Calculations on MgAg$_3$Sn [R$\bar{3}$m, No. 166] with r2SCAN+rVV10 yield a bulk modulus of 83 GPa.
Calculations on In$_{31}$HfTe$_{16}$S$_{32}$ [P1, No. 1] with r2SCAN+rVV10 yield a bulk modulus of 19 GPa.
Calculations on LaCoB5O10 [P21/c] with r2SCAN+U yield a bulk modulus of 160 GPa.
Calculations on Ba$_2$Pt [R$\bar{3}$m, No. 166] with r2SCAN+rVV10 yield a bulk modulus of 15 GPa.
Calculations on AgScP2Se6 [P-31c] with r2SCAN+D4 yield a bulk modulus of 27 GPa.
Calculations on Sc2Mg [Cmcm] with DFT-r2SCAN yield a bulk modulus of 51 GPa.
Calculations on Cu7Si [P-6m2] with DFT-r2SCAN yield a bulk modulus of 167 GPa.
Calculations on LaCuSn [P6$_3$/mmc, No. 194] with DFT-r2SCAN yield a bulk modulus of 71 GPa.
With DFT-r2SCAN, we obtain for YScAl [P63/mmc] a bulk modulus of 63 GPa.
With r2SCAN+rVV10, we obtain for Mg4TeSe3 [R3m] a bulk modulus of 47 GPa.
Calculations on LuRuB$_2$ [Pnma, No. 62] with DFT-r2SCAN yield a bulk modulus of 206 GPa.
Calculations on Sc2MgHg [Fm-3m] with DFT-r2SCAN yield a bulk modulus of 69 GPa.
With r2SCAN+rVV10, we obtain for Er$_5$GaS$_4$ [I4/m, No. 87] a bulk modulus of 95 GPa.
Calculations on Ca2NiCoSi4O12 [C2] with r2SCAN+U yield a bulk modulus of 122 GPa.
With r2SCAN+U, we obtain for NaGdTi2O6 [No. 31] a bulk modulus of 174 GPa.
With DFT-r2SCAN, we obtain for Tb2PdGe2 [C2/m] a bulk modulus of 99 GPa.
With DFT-r2SCAN, we obtain for ScFeCo$_2$ [R$\bar{3}$m, No. 166] a bulk modulus of 146 GPa.
With r2SCAN+rVV10, we obtain for Cd$_3$Bi$_4$As$_2$ [P$\bar{1}$, No. 2] a bulk modulus of 33 GPa.
With DFT-r2SCAN, we obtain for Cu$_2$ZrSn [P6$_3$/mmc, No. 194] a bulk modulus of 128 GPa.
With DFT-r2SCAN, we obtain for PbSi$_7$N$_{10}$ [Pc, No. 7] a bulk modulus of 171 GPa.
Calculations on La$_3$AlGe [Pmc2$_1$, No. 26] with DFT-PBEsol yield a bulk modulus of 53 GPa.
With DFT-r2SCAN, we obtain for Sc$_2$SnO$_2$ [I4/mmm, No. 139] a bulk modulus of 80 GPa.
Calculations on Ti$_5$TaC$_3$ [P$\bar{3}$m1, No. 164] with DFT-r2SCAN yield a bulk modulus of 153 GPa.
With r2SCAN+rVV10, we obtain for BiSiTe$_3$ [P$\bar{3}$1m, No. 162] a bulk modulus of 23 GPa.
With DFT-r2SCAN, we obtain for V$_9$Te$_8$ [P1, No. 1] a bulk modulus of 48 GPa.
Calculations on Zr5Ge4 [Pnma] with DFT-r2SCAN yield a bulk modulus of 129 GPa.
With DFT-r2SCAN, we obtain for τ-boride Ni$_{21}$B$_6$Sb$_2$ a bulk modulus of 234 GPa.
Calculations on Mn$_3$CoRu$_2$As$_3$ [Amm2, No. 38] with DFT-r2SCAN yield a bulk modulus of 152 GPa.
Calculations on TaGa [Cmcm, No. 63] with DFT-r2SCAN yield a bulk modulus of 184 GPa.
With DFT-r2SCAN, we obtain for Ba$_8$In$_6$O$_{17}$ [C2/m, No. 12] a bulk modulus of 87 GPa.
Calculations on Mn3Ni9Ga4 [P4/mmm] with DFT-r2SCAN yield a bulk modulus of 175 GPa.
With DFT-r2SCAN, we obtain for TlAg2GaSe4 [I-4] a bulk modulus of 51 GPa.